## AcSb in Fm3̄m
DFT (r2SCAN) results
volume per atom: 39.4 Å3/atom

## C₇H₂N₂S₂F₃ in P1̄
HSE06+D3 results
volume per atom: 12.8 Å3/atom

## BeSiP2 in I-42d
DFT (r2SCAN) results
volume per atom: 16.7 Å3/atom

## Ni₆Y₃Zn₅ in Immm
DFT (r2SCAN) results
volume per atom: 15.5 Å3/atom